formula, space group, case, theory, remark, result
amorphous In-Ga-Zn oxide (In:Ga:Zn = 2:3:1), -, "In atom (bonded to 6 O; to 5 O without the defect; 2.71 Å from the defect) at interstitial H (charge +1; as a hydroxyl; nearest metals Ga at 2.6 Å, Zn at 2.6 Å, In at 2.7 Å, In at 2.7 Å and In at 2.7 Å)", r²SCAN, "such values missed their lab check, which had only other elements; a learned potential made the glass; the structure isn't a minimum in HSE06; includes a lasting rearrangement of the glass", C_Q (e²qQ/h) of ¹¹⁵In -167 MHz; EFG asymmetry parameter η 0.68
HfO2, Pca21, "F on O's site next to Sr on Hf's site, charge 0, spin 1/2, on the O site with 3 Hf at a mean 2.10 Å, about C1 symmetry, nucleus: O with 3 Hf at 2.03 to 2.14 Å, 4.54 Å from the atom with the most spin", PBEsol on HSE06 geometries, this charge is never the stable one; the electron may be partly the host's own, Fermi contact hyperfine coupling a_iso of ¹⁷O -1.91 MHz; electron–nuclear dipolar coupling constant T for ¹⁷O (A∥ = A_iso + 2T) -4.82 MHz; C_Q(¹⁷O) 1.15 MHz; ∫(ρ↑ − ρ↓) dV over the atom's Voronoi cell 0.030 electrons
Si3N4 on polar-face Al0.25Ga0.75N, -, N atom (bonded to 2 Al at 1.83 to 1.84 Å and 2 Ga at 1.91 to 2.20 Å; 2.5 Å from the defect's centre; 1.5 Å into the Al0.25Ga0.75N from the interface at the N face (000-1) of Al0.25Ga0.75N) at an N vacancy (charge -1; 3.3 Å into the Al0.25Ga0.75N from the interface at the N face (000-1) of Al0.25Ga0.75N) in a stack, r2SCAN ΔSCF on HSE06 geometries, atoms' shifts narrowly missed their lab check; one small model of the interface, N 1s chemical shift relative to the same atom in the absence of the defect -1.89 eV
individual Nb adatom at the Al(111) B-step with triangular microfacets, -, -, RPBE, "the same calculation in r2SCAN+rVV10 missed its lab check on metal adatoms; a lower site may have been missed; the adatom is metastable, as it's lower once it enters or rearranges the surface; the adatom is partly embedded, or the surface buckles under it", "adsorption energy at the step foot, relative to the free atom (negative = bound) -4.954 eV"